DFT results

crystal & symmetry & system & theory & remark & result \\
\hline
amorphous GaZnO_x (Ga/Zn = 1/1) & - & Ga atom (bonded to 4 O; 3.36 Å from the defect) at an O vacancy (charge +2; the missing O was bonded to 4 Zn; nearest metals Zn at 2.3 Å, Zn at 2.5 Å, Zn at 2.7 Å, Zn at 2.7 Å and Ga at 3.3 Å) & DFT (r2SCAN) & not checked against measurements; a learned potential made the glass; without the cell's charged background, about 0.2 eV higher per unit of positive charge; with the core hole its sign may differ & initial-state chemical shift of the Ga 1s binding energy from its mean in the defect-free film -0.12 eV; initial-state Ga 1s core-level shift (CLS) from the same atom's binding energy in the pristine structure -0.14 eV \\
H interstitial in 1:1:1 (In:Ga:Sn) amorphous In-Ga-Sn oxide & - & - & HSE06 (relaxed in HSE06) & a learned potential made the glass; not checked against measurements; some of its traps are shallow in r2SCAN, and may ionise in a larger cell & standard deviation over sites of the energy difference ΔE (hydroxyl adjacent to two trapped electrons minus hydride) at charge -1 0.22 eV \\
TS for inward diffusion of F at Sc-terminated ScSi(010) & - & axes c < a < b, 1.7 F atoms/nm², between its most stable site on the surface and that up to 2.15 Å deep & rev-vdW-DF2 & the saddle leads to a state with a displaced host atom & z(F) − z(top atoms of clean surface) 0.09 Å; F–Si nearest-neighbour distance 1.99 Å; F–Sc nearest-neighbour distance 2.05 Å; Bader charge on F -0.93 e \\
C & Fd-3m & Zn on C's site, net spin 1 μB at charge -1 and 0 μB at charge -2 & hybrid DFT (HSE06) & such values missed their lab check & ΔE$_{rel}$ at q = -1, initial geometry q = -2 0.15 eV; S$_{HR}$ in charge state -1, from the geometry of charge state -2 2.6; effective phonon energy at charge -1, -1/-2 configuration coordinate 59 meV; ΔE$_{rel}$ at q = -2, initial geometry q = -1 0.16 eV; S$_{HR}$ in charge state -2, from the geometry of charge state -1 2.5; effective phonon energy at charge -2, -1/-2 configuration coordinate 62 meV \\
elementary step MoP(PF$_3$)$_3$* → MoP(PF$_3$)$_2$* + PF$_3$* on the Mo/N termination of β-Mo$_2$N(001) & - & - & optB88-vdW//rev-vdW-DF2 & this method puts whole depositions too far uphill & energy change of the surface reaction, each species adsorbed on its own 0.28 eV \\
HfZrO$_4$ & Pc & F$_{O}$-Al$_{Hf}$ pair, polar orthorhombic phase, Hf and Zr in alternate (001) planes, charge +1, spin 1/2, on the O site with 2 Hf and 1 Zr at a mean 2.11 Å, about C1 symmetry, nucleus: O with 2 Zr at 2.04 to 2.16 Å and 1 Hf at 2.05 Å, 2.7 Å from the atom with the most spin & hybrid DFT (HSE06) & a lower, rearranged state exists & smallest-magnitude principal value of the ¹⁷O hyperfine tensor -5.06 MHz; intermediate-magnitude principal value of the ¹⁷O hyperfine tensor -5.17 MHz; largest-magnitude principal value of the ¹⁷O hyperfine tensor -26.3 MHz; core contribution to the ¹⁷O Fermi contact term 5.62 MHz \\
isolated W adatom on 2 ML of pseudomorphic Pd on Mo(110) & - & - & r2SCAN+rVV10 & this method missed its lab check on metal adatoms; a lower site may have been missed; the adatom is metastable, as it's lower once it enters or rearranges the surface; the adatom is partly embedded, or the surface buckles under it; the added element's arrangement is assumed & E$_{ads}$ (vs. isolated atom, negative = bound) -5.938 eV \\
zinc-blende InP & F$\bar{4}$3m & Si$_{In}$-Mg$_{In}$ pair, charge 0, atom: Si with 4 P at 2.27 to 2.30 Å, part of the defect & HSE06 ΔSCF on r2SCAN geometries & such values missed their lab check; one k-point can split like atoms by about 0.3 eV; the frozen core may make Si's shifts 10 to 20% too large & Si 2p core-level shift with respect to Si_In in the +1 charge state -0.29 eV \\
InGaZnO$_4$ & P2/m & V$_{In}$-Si$_{Ga}$ pair, with an ordered cation distribution, In sublattice site surrounded by 6 O at 2.19 Å on average, net spin moment 1 μB when the charge is -1 and 0 μB when it is -2 & DFT (r2SCAN) & such barriers missed their lab check, and real ones can be far lower & classical activation energy for electron capture at charge -1, from the CC diagram 0.43 eV \\
a-Ga$_2$O$_3$ & - & O atom (bonded to 3 Ga; 2.76 Å from the defect) at an O vacancy holding one H (charge +1; as H on metal; the missing O was bonded to 3 Ga; nearest metals Ga at 1.7 Å, Ga at 2.1 Å, Ga at 2.3 Å, Ga at 3.3 Å and Ga at 3.3 Å) & HSE06 on r2SCAN geometries & such values missed their lab check; a learned potential made the glass & ¹⁷O QCC (C_Q) 5.66 MHz \\
SiH$_3$Cl on Si-terminated NbSi$_2$(10$\bar{1}$2) with a preadsorbed CH$_3$ density of 7.8 × 10¹⁴ cm⁻² & - & lateral cell area: 1.53 nm² & rev-vdW-DF2 & the surface itself rearranges; the layer rearranges into a higher form than its reference, and a lower one may exist; may include a further rebuilding of the surface & minimum bond length from adsorbed-species silicon to surface niobium 2.56 Å; shortest Si-Si bond length at the adsorbate/surface interface 2.73 Å; minimum bond length from adsorbed-species hydrogen to surface niobium 1.86 Å; d$_{max}$(Si-H) within the adsorbate 1.75 Å; d(Si–Cl) in the adsorbate 2.15 Å \\
TaN & P-6m2 & interstitial Br, Br takes a site of N and pushes that atom out, under 1 bar of Br2, if no compound forms & r2SCAN+rVV10 on rescaled r2SCAN geometries & not checked against measurements; the small cell strains the interstitial, raising its energy & log10 of the bromine solubility (atoms per host atom) at 100 °C -163.4; log10 of the bromine solubility (atoms per host atom) at 400 °C -92.8; log10 of the bromine solubility (atoms per host atom) at 800 °C -60.0 \\
Si-N cleavage by F⁻(aq) + NH$_4$⁺(aq) in Si(NH$_2$)(OH)$_2$-NH$_2$ (SiN cluster model) & - & 3 extra explicit H2O, [preassociated etchant] = 1 M, associative mechanism & PBE0-D3(BJ)/SMD//B3LYP-D4 & this method missed its lab check & complexation free energy at 25 °C (reactant complex minus separated reactants) 13.5 kJ mol⁻¹; relative Gibbs energy of TS1 (Si-F formation, 25 °C, separated reactants taken as zero) 40.3 kJ mol⁻¹; Gibbs free energy at 25 °C of adduct intermediate Int1 referenced to the infinitely separated reactants 26.6 kJ mol⁻¹; free energy of intermediate 2 (an adduct) with respect to the isolated reactants at 25 °C -17.7 kJ mol⁻¹; free energy of the third transition state (Si-N bond breaking) with respect to the isolated reactants at 25 °C 7.9 kJ mol⁻¹; ΔG of the product complex vs. separated reactants (25 °C) -50.2 kJ mol⁻¹ \\
bare monoclinic ZrO2(-111) & - & ligand transfer O* + TiF4 → O-TiF3* + F*, which hands F to a top Zr atom (originally bonded to 6 O), 1.33 nm² cell & transition-state theory on r2SCAN+rVV10 & not checked against measurements & log10 of the first-order rate constant in s⁻¹ for reaction of the adsorbed reactant at 150 °C 9.6; log10 of the first-order rate constant in s⁻¹ for reaction of the adsorbed reactant at 250 °C 10.4; log10 of the first-order rate constant in s⁻¹ for reaction of the adsorbed reactant at 350 °C 10.9 \\
interstitial H near the interface of SiO2 on the polar faces of 4H-SiC (model 3) & - & 4.7 Å into the 4H-SiC from interface 2, the C face, (000-1), of 4H-SiC against SiO2, bonded to 1 C at charge +1, bonded to 3 Si at charge -1 & hybrid DFT (HSE06) & one site in one model; this method missed its lab check; includes rebonding & mass-weighted displacement ΔQ between charge states +1 and -1 2.4 amu^½ Å \\
two-dimensional TiOI$_2$ monolayer with the NbOI$_2$-type lattice & - & uniform switching path, fixed lattice constants, at the barrier top & r2SCAN+rVV10 & not checked against measurements & distance from 6-fold coordinated titanium to the nearest oxygen atom 1.70 Å; maximum Ti-O distance for Ti with 6 neighbors 2.10 Å; distance from 6-fold coordinated titanium to the nearest iodine atom 2.79 Å; maximum Ti-I distance for Ti with 6 neighbors 2.81 Å \\